Simulation summary

intermetallic HoMn2 (space group P6_3/mmc), (10-10)-oriented surface by r²SCAN → work function 3.4 eV
calcium manganese oxide Ca2Mn3O8 (space group C2/m), temperature: 300 by Boltzmann equation in the hybrid HSE06 → mean width of the phonons, as a share of their frequency, in HSE06 at 300 K 0.9 %, share of the lattice thermal conductivity that is tunnelling between modes at 300 K by the Boltzmann equation in HSE06 2.06 %